First-principles data

Crystal & Symmetry & Case & Theory & Remark & Result \\
\hline
diamond cubic Si & Fd-3m & Al on Si's site, with the pure elements as reservoirs & hybrid DFT (HSE06) & not checked against measurements & formation energy with Fermi level in mid gap 0.82 eV; most stable charge with Fermi level in mid gap -1 e; formation energy with Fermi level at valence band top (charge 0) 1.19 eV; formation energy with Fermi level at valence band top (charge -1) 1.39 eV \\
B20 ruthenium monosilicide & - & substitutional germanium on the silicon site (GeSi), μ_i = μ_i(pure element) for every species & hybrid DFT (HSE06) & an unsure finite-size correction; not checked against measurements & formation energy with Fermi level in mid gap 0.85 eV; most stable charge with Fermi level in mid gap 0.00 e; formation energy with Fermi level at valence band top (charge 0) 0.85 eV \\
monoclinic gallium oxide & - & interstitial iron (Fe_i), μ_i = μ_i(pure element) for every species & hybrid DFT (HSE06) & a lower state may be missing; a hybrid suits this metal reservoir poorly; not checked against measurements & formation energy with Fermi level in mid gap 0.58 eV; most stable charge with Fermi level in mid gap 2 e; formation energy with Fermi level at valence band top (charge +4) -5.75 eV; formation energy with Fermi level at valence band top (charge +3) -5.75 eV; formation energy with Fermi level at valence band top (charge +2) -3.64 eV; formation energy with Fermi level at valence band top (charge +1) -0.19 eV \\
orthorhombic tantalum(V) nitride & - & substitutional sodium on the tantalum site (NaTa), 4c site, 6 nitrogen neighbours, average distance 2.08 Å, chemical potentials fixed at the pure-element values & rev-vdW-DF2 with HSE06 band edges & not checked against measurements & formation energy with Fermi level in mid gap 6.33 eV; most stable charge with Fermi level in mid gap -4 e \\